{"compound": "Si4GeC3", "space_group": "#215", "method": "PET-OMat-S (machine-learned potential)", "V/N [Å³/atom]": 13}
{"compound": "rock-salt HfC", "space_group": "Fm-3m", "method": "DFT (PBE)", "V/N [Å³/atom]": 13}
{"compound": "Sn4GeSeTe4(11-20) slab", "space_group": "#160", "system": "6.5 Å thick film", "method": "PET-MAD-S 1.6 (machine-learned potential)", "surface energy [J/m2]": 0.4}
{"compound": "fluorite-type cobalt disilicide", "space_group": "#225", "system": "substitutional Zn on the Co site, sublattice concentration 1/8", "method": "DFT (PBEsol)", "remark": "doubtful: it includes the strain energy of another functional's geometry", "substitutional energy [eV]": 2.3}
{"compound": "GaInAsSb(11-20) slab", "space_group": "#160", "system": "8.6 Å thick film", "method": "DFT (PBE)", "E_vac − E_VBM [eV]": 4.7}
{"compound": "Ti2CN", "space_group": "Imm2", "system": "O substituting for N, 25% O", "method": "DFT (PBEsol)", "DOS near EF (about ±0.4 eV) [states/eV per atom]": 0.639}
{"compound": "Ga3P2As", "space_group": "P3m1", "system": "(11-20) surface, 7.9 Å film", "method": "vdW-DF-cx", "calculated lowest direct bandgap [eV]": 1.575}
{"compound": "BaHfS3 (barium hafnium sulfide)", "space_group": "#156", "system": "(11-20) face, 4.4 Å thick film", "method": "PET-OMat-S (machine-learned potential)", "surface energy [J/m2]": 0.0}
{"compound": "CdI2-type magnesium diiodide", "system": "two-dimensional crystal, layer count 1", "method": "r2SCAN+D3(BJ)", "average distance from each atom to its closest neighbor [Å]": 2.925, "thickness t measured between outermost atomic centres [Å]": 3.341, "lattice constant a [Å]": 4.159}
{"compound": "PbSnSeTe", "space_group": "R3m", "system": "(11-20) surface, 6.6 Å film", "method": "SCAN", "E_vac − E_VBM [eV]": 4.5}
{"compound": "Na2Re2AsP", "space_group": "#99", "system": "neutral Na monovacancy (next to 1 As, 4 Na, 4 P and 4 Re), biaxial ε∥ = +3% on (001), 24 atoms/cell", "method": "optB88-vdW", "DOS near EF (about ±0.4 eV) [states/eV per atom]": 0.633}
{"compound": "AlGa3As3P", "space_group": "#160", "method": "DFT (PBEsol)", "density ρ [g/cc]": 4.625, "average distance from each atom to its closest neighbor [Å]": 2.407, "lattice constant a [Å]": 7.933, "c lattice constant [Å]": 9.721, "average nearest-neighbor distance around P (CN = 4) [Å]": 2.385, "average nearest-neighbor distance around As (CN = 4) [Å]": 2.445}
{"compound": "WRuO4(100) slab", "space_group": "#65", "system": "6.8 Å thick film", "method": "DFT (PBEsol)", "WF [eV]": 5.6}
{"compound": "ZrSnS2Te2", "system": "two-dimensional crystal", "method": "r2SCAN meta-GGA", "remark": "doubtful", "WF [eV]": 5.4}
{"compound": "In3Ga3As5Sb", "space_group": "#156", "system": "neutral Ga monovacancy (site 1 of 3), 36-site supercell", "method": "DFT (PBEsol)", "remark": "doubtful", "total spin magnetic moment of the cell [μB]": 0.953}
{"compound": "SiGe", "space_group": "#44", "system": "substitutional Sn on the Ge site (site 3 of 3), sublattice concentration 1/15", "method": "DFT (PBEsol)", "lattice constant a [Å]": 3.944, "lattice parameter b [Å]": 3.953, "c lattice constant [Å]": 16.75, "average distance from the impurity site to the 4 nearest atoms [Å]": 2.563, "ΔV/V (per-atom volumes) [%]": 1.490}
{"compound": "Ga (elemental gallium)", "space_group": "#64", "method": "DFT (PBE)", "DOS near EF (about ±0.2 eV) [states/eV per atom]": 0.217}
{"compound": "Ti2SiGe(010) slab", "space_group": "#187", "system": "7.0 Å thick film", "method": "revPBE", "remark": "doubtful: it includes the strain energy of another functional's geometry", "surface energy [J/m2]": 1.5}
{"compound": "BN", "space_group": "Cmc21", "system": "Si substituting for N, under +1% of biaxial strain in the (11-20) plane, 1 in 16", "method": "TPSS", "total spin magnetic moment of the cell [μB]": 1, "largest local magnetic moment (spin contribution) [μB]": 0.126}
{"compound": "SnGeO4(010) slab", "space_group": "#14", "system": "9.4 Å thick film", "method": "MACE-MPA-0 (machine-learned potential)", "surface energy [J/m2]": 1.0}
{"compound": "InGa4AlSb6", "space_group": "P3m1", "system": "Zn substituting for Ga (site 2 of 4), 1 in 12", "method": "DFT (PBE)", "lattice constant a [Å]": 4.438, "c lattice constant [Å]": 21.72, "average distance from the impurity site to the 4 nearest atoms [Å]": 2.663, "ΔV/V (per-atom volumes) [%]": -0.436}
{"compound": "chalcopyrite copper indium selenide(110) slab", "system": "8.2 Å thick film", "method": "r2SCAN meta-GGA", "electron affinity [eV]": 4.3, "observed": "CuInSe2 (I-42d): electron affinity = 4.58 eV"}
{"compound": "ZnSiN2", "space_group": "R3m", "system": "C substituting for N (next to 1 Si), 1 in 14", "method": "MACE-MPA-0 (machine-learned potential)", "substitutional energy [eV]": 2.5}
{"compound": "rhombohedral diantimony triselenide", "space_group": "#166", "system": "two-dimensional crystal, 3 layers thick", "method": "r2SCAN+D3(BJ)", "electron affinity [eV]": 4.9, "observed": "Sb2Se3 (Pnma): electron affinity = 4.15 eV"}
{"compound": "Al2NP", "space_group": "R3m", "system": "neutral N vacancy, 28-atom cell", "method": "r2SCAN meta-GGA", "remark": "doubtful: the moment doesn't fit the electron count, so bands are partly filled on this k-mesh", "total spin magnetic moment of the cell [μB]": 1.444, "largest local magnetic moment (spin contribution) [μB]": 0.076}
{"compound": "W2SSe3", "space_group": "#156", "system": "substitutional Cl on the Se site (site 2 of 3), sublattice concentration 1/12", "method": "PBE+D3(BJ)", "lattice constant a [Å]": 3.235, "c lattice constant [Å]": 12.61, "ΔV/V (per-atom volumes) [%]": -0.875}
{"compound": "Sr4CuCoN4(100) slab", "space_group": "#12", "system": "6.2 Å thick film", "method": "DFT (PBE)", "electron affinity [eV]": 1.2}
{"compound": "Mo2WVS8", "space_group": "#25", "method": "DFT (PBE)", "remark": "doubtful: it includes the strain energy of another functional's geometry", "enthalpy of mixing ΔH_mix from the Pmm2 end members W3VS8 and Mo3VS8 [meV/atom]": -0.624}
{"compound": "InS (indium(II) sulfide)", "system": "two-dimensional crystal", "method": "DFT (PBEsol)", "lattice constant a [Å]": 3.844, "lattice parameter b [Å]": 6.658, "average distance from each atom to its closest neighbor [Å]": 2.517, "thickness t measured between outermost atomic centres [Å]": 5.153, "average nearest-neighbor distance around In (CN = 4) [Å]": 2.582}
{"compound": "Hf2GeSiTe2", "space_group": "P-4m2", "system": "Sn substituting for Hf, 1 in 8", "method": "DFT (PBEsol)", "lattice constant a [Å]": 3.695, "c lattice constant [Å]": 9.789, "average distance from the impurity site to the 8 nearest atoms [Å]": 2.970, "ΔV/V (per-atom volumes) [%]": 6.438}
{"compound": "orthorhombic tridymite (silicon(IV) oxide)", "space_group": "#20", "system": "(110) face, 13.1 Å thick film", "method": "DFT (PBEsol)", "E_vac − E_VBM [eV]": 6.5, "observed": "SiO2 (amorphous): ionisation energy = 9.4 eV"}
{"compound": "GeSSe", "space_group": "#156", "system": "two-dimensional crystal, layer count 1", "method": "PET-OMat-S+D3(BJ) (machine-learned potential)", "ΔHf [eV per atom]": -0.2}